Calculated properties

* NH3* dissociation to NH2* and H* on the Ru(0001) surface at a Cp precoverage of 1.9 nm⁻², simulation cell of 1.59 nm² in the surface plane: rev-vdW-DF2 (remark: this method missed its lab check on clean surfaces' barriers; any barrier to entering the layer is left out) energy of the transition state relative to the gas-phase reactant 0.26 eV